formula & symmetry & system & functional & remark & γ$_{surf}$ [J/m²] \\
\hline
YIr$_{2}$GaSi(100) surface & P4/nmm & thickness t = 4.1 Å & r2SCAN meta-GGA & - & 1.7 \\
Ti$_{3}$AuAl$_{2}$(100) surface & Cmmm & thickness t = 3.9 Å & DFT (PBEsol) & - & 1.9 \\
CaZn$_{2}$P$_{2}$(10$\bar{1}$1) surface & P$\bar{3}$m1 & thickness t = 12.3 Å & DFT-LDA & doubtful: it includes the strain energy of another functional's geometry & 1.1 \\
Ni$_{2}$AlP(010) surface & P2$_{1}$/c & thickness t = 8.2 Å & r2SCAN meta-GGA & - & 1.5 \\
Cs$_{2}$PbF$_{2}$Cl$_{2}$(100) surface & I4/mmm & thickness t = 7.3 Å & DFT-LDA & doubtful: it includes the strain energy of another functional's geometry & 0.3 \\
KInTe2 & I4/mcm & (100) surface, 8.6 Å film & DFT (PBEsol) & - & 0.2 \\
ScZrIn(10$\bar{1}$0) surface & P6$_{3}$/mmc & thickness t = 4.3 Å & PET-OMat-S (machine-learned potential) & - & 1.3 \\
Sn$_{2}$NiF$_{6}$(10$\bar{1}$0) surface & P$\bar{3}$ & thickness t = 15.2 Å & HSE06 hybrid DFT & - & -0.1 \\